{"formula": "BN", "sg": "F-43m", "case": "vacancy of B next to interstitial H, charge -1, spin 1/2, about Cs symmetry, nucleus: B with 4 N at 1.52 to 1.58 Å, 1.52 Å from the atom with the most spin", "xc": "HSE06 hybrid DFT", "remark": "in a test radical the isotropic part was over 25% off the all-electron value", "principal ¹¹B hyperfine value (smallest in size) [MHz]": -14.0, "principal ¹¹B hyperfine value (middle in size) [MHz]": -21.5, "principal ¹¹B hyperfine value (largest in size) [MHz]": -22.3, "core-polarization part of the isotropic ¹¹B hyperfine coupling [MHz]": 2.22}